Computed values

Task: estimate the HSE06+D3 result for orthorhombic InGaSeS2 (Cmc21) (remark: relaxed again to a b axis 10% shorter than its try's, with a line 92% as strong at 239 cm⁻¹).
Answer: ν (strongest IR line, HSE06) 396 cm^-1

Q: What does DFT-HSE06 give for Ba2CoGe2O7 (P-421m) (remark: with a line 92% as strong at 697 cm⁻¹)?
A: The ν (strongest IR line, HSE06) is 312 cm^-1.

Q: What does DFT-HSE06 give for tetragonal NiSb2O6 (nickel(II) antimonate) (P42/mnm) (remark: with a line 99% as strong at 481 cm⁻¹)?
A: The ν (strongest IR line, HSE06) is 669 cm^-1.

Q: What does DFT-HSE06 give for antipovite (Cu5O2(PO4)2)?
A: The ν (strongest IR line, HSE06) is 1070 cm^-1, the HSE06 I_IR of the most intense line is 2191 km/mol per formula unit, the ΣI_IR/V (all modes, HSE06) is 55.78 km/mol per Å³, the strongest IR line intensity normalized to the sum of all IR intensities, calculated with HSE06 is 20 % and the maximum phonon frequency ω_max at Γ (HSE06, no NAC) is 1085 cm^-1.

Q: What does DFT-HSE06 give for CuTi2O2(PO4)2 (P21/c)?
A: The ν (strongest IR line, HSE06) is 727 cm^-1, the HSE06 I_IR of the most intense line is 3588 km/mol per formula unit, the ΣI_IR/V (all modes, HSE06) is 112.19 km/mol per Å³, the strongest IR line intensity normalized to the sum of all IR intensities, calculated with HSE06 is 19 % and the maximum phonon frequency ω_max at Γ (HSE06, no NAC) is 1162 cm^-1.

Q: What does DFT-HSE06 give for monoclinic La2CoMnO6 (lanthanum cobalt manganese oxide) (C2/m) (remark: with a line 99% as strong at 555 cm⁻¹)?
A: The ν (strongest IR line, HSE06) is 434 cm^-1.

Task: estimate the DFT-HSE06 result for tetragonal NiMnTiO4 (P4322) (remark: with a line 87% as strong at 549 cm⁻¹).
Answer: ν (strongest IR line, HSE06) 294 cm^-1

Task: estimate the HSE06+D3 result for hexagonal Mg(OH)Cl (magnesium hydroxide chloride) (P63mc) (remark: with a line 85% as strong at 380 cm⁻¹).
Answer: ν (strongest IR line, HSE06) 738 cm^-1